DFT results

| formula | space group | case | method | remark | formation energy E$_f$ [eV] |
|---|---|---|---|---|---|
| SrNiGe$_2$ | P2/m | neutral nickel self-interstitial, 32-atom simulation cell, with respect to the elemental phases | PBEsol | - | 0.93 |
| Sr$_6$AgIn | C2/m | neutral indium self-interstitial, 32-atom simulation cell, with respect to the elemental phases | vdW-DF3-opt1 | doubtful: it includes the strain energy of another functional's geometry | -0.70 |
| SrMgZn | P31m | neutral magnesium vacancy, 27-atom simulation cell, with respect to the elemental phases | PET-MAD-S 1.6 (machine-learned potential) | - | 0.90 |
| Co1 Cu1 Ni1 S4 | Imma | neutral vacant copper site, 28-atom cell, from the pure elements | TM | doubtful: it includes the strain energy of another functional's geometry | 0.85 |
| ordered Hg$_{0.125}$Zn$_{0.875}$S | Cm | neutral antisite mercury on the zinc sublattice (site 1 of 7), 32-atom simulation cell, with respect to the elemental phases | MACE-MPA-0 (machine-learned potential) | - | 1.49 |
| V$_2$Pt$_9$Au | P4/mmm | neutral platinum vacancy (site 1 of 4), 24-atom simulation cell, with respect to the elemental phases | PET-OMat-S (machine-learned potential) | - | 0.94 |
| Ta4V3 | P6/mmm | neutral V vacancy, 28-atom cell, V-rich | vdW-DF3-opt2 | doubtful: it includes the strain energy of another functional's geometry | 2.81 |
| VMo$_8$ | I4/mmm | neutral molybdenum vacancy (next to 6 Mo and 2 V), 27-atom supercell, Mo-rich conditions | HSE06 | doubtful: it includes the strain energy of another functional's geometry | 4.28 |
| HfTaSSe$_3$ | P3m1 | neutral antisite tantalum on the hafnium sublattice, 24-atom simulation cell, with respect to the elemental phases | rVV10 | - | 1.56 |
| Ba$_3$Hg$_{10}$In | C2/m | neutral antisite indium on the mercury sublattice (11-fold site), 28-atom simulation cell, with respect to the elemental phases | r2SCAN+SOC | doubtful: it includes the strain energy of another functional's geometry | -0.03 |
| PdCu | R$\bar{3}$m | neutral carbon interstitial, 32-atom supercell, Pd-rich conditions | HSE06 | doubtful: it includes the strain energy of another functional's geometry | 2.05 |
| Pb$_3$SnSe$_2$Te$_2$ | R3m | neutral antisite tellurium on the selenium sublattice (next to 6 Pb), 32-atom simulation cell, with respect to the elemental phases | PET-MAD-S 1.6 (machine-learned potential) | - | 0.39 |
| SrNiSnGe2 | I4mm | neutral Sr vacancy, 25-atom cell, from the pure elements | r²SCAN | - | 2.93 |
| In$_2$CuAu$_3$Sn$_3$ | P3m1 | neutral indium vacancy (4-fold site), 36-atom simulation cell, with respect to the elemental phases | PBEsol | - | 0.84 |
| Ca$_2$Pt$_4$Ga$_3$Al | P$\bar{4}$m2 | neutral calcium vacancy, 30-atom simulation cell, with respect to the elemental phases | SevenNet-l3i5 (machine-learned potential) | - | 2.80 |
| CuCoNiO$_4$ | Imma | neutral copper vacancy, 28-atom simulation cell, with respect to the elemental phases | PBEsol | - | 1.47 |
| Ti3CoAl8 | P2/m | neutral Co-on-Ti antisite (next to 10 Al and 2 Co), 24-atom cell, from the pure elements | PBEsol | - | 1.08 |
| Sc$_2$Zn$_2$Sn | P4/mbm | neutral tin vacancy, 30-atom simulation cell, with respect to the elemental phases | LDA | doubtful: it includes the strain energy of another functional's geometry | 2.80 |
| RbCuC$_2$ | P4$_2$/mmc | neutral rubidium self-interstitial, 32-atom simulation cell, with respect to the elemental phases | HSE06 | doubtful: it includes the strain energy of another functional's geometry | 0.97 |
| Pd$_2$ZnIn | P4/mmm | neutral antisite indium on the palladium sublattice, 32-atom simulation cell, with respect to the elemental phases | HSE06 | doubtful: it includes the strain energy of another functional's geometry | 1.81 |
| Pd$_6$AuCu$_2$Sn$_3$ | Pmmm | neutral copper vacancy, 24-atom simulation cell, with respect to the elemental phases | HSE06 | doubtful: it includes the strain energy of another functional's geometry | 0.54 |
| Be$_{12}$Pd | I4/mmm | neutral beryllium vacancy (site 2 of 3), 52-atom supercell, Be-rich conditions | PBEsol | - | 0.40 |
| IrRhZnSi | F$\bar{4}$3m | neutral antisite zinc on the silicon sublattice, 64-atom simulation cell, with respect to the elemental phases | SevenNet-0 (machine-learned potential) | - | 0.72 |
| In2PbF4 | - | neutral Pb vacancy in a sheet, 28-atom cell, from the pure elements | LDA | doubtful: it includes the strain energy of another functional's geometry | 3.47 |
| Hf$_4$ZrSe$_5$Te$_5$ | P3m1 | neutral hafnium vacancy (site 2 of 4), 45-atom simulation cell, with respect to the elemental phases | optB86b-vdW | doubtful: it includes the strain energy of another functional's geometry | 4.46 |
| CaAu10Cu2 | P-1 | neutral Cu-on-Au antisite (10-fold site), 26-atom cell, from the pure elements | PBEsol | - | -0.22 |
| ordered AlAs$_{0.5}$Sb$_{0.5}$ | R$\bar{3}$m | neutral aluminum vacancy, 28-atom simulation cell, with respect to the elemental phases | PBEsol | - | 0.57 |
| W$_2$GaSi$_3$ | P4mm | neutral tungsten vacancy (next to 4 Ga and 6 Si), 24-atom simulation cell, with respect to the elemental phases | revTPSS | doubtful: it includes the strain energy of another functional's geometry | 3.33 |
| InBiO$_4$ | P2/c | neutral antisite indium on the bismuth sublattice, 24-atom simulation cell, with respect to the elemental phases | rMS-RPBEl | doubtful: it includes the strain energy of another functional's geometry | 1.05 |
| PdAl$_6$Ge$_2$ | P31m | neutral antisite palladium on the aluminum sublattice (11-fold site), 27-atom simulation cell, with respect to the elemental phases | PBEsol | - | -1.10 |
| In$_5$AlAs$_6$ | Pm | neutral antisite arsenic on the indium sublattice (site 3 of 5), 24-atom simulation cell, with respect to the elemental phases | HSE06 | doubtful: it includes the strain energy of another functional's geometry | 2.01 |
| HgZn5S4Te2 | R3 | neutral Zn vacancy (site 1 of 3), 24-atom cell, from the pure elements | SOGGA | doubtful: it includes the strain energy of another functional's geometry | 2.66 |